Computed values

rhombohedral cesium hexabromoniobate(V) (CsNbBr6) [R-3m] by DFT-HSE06 => calculated energy gap 2.38 eV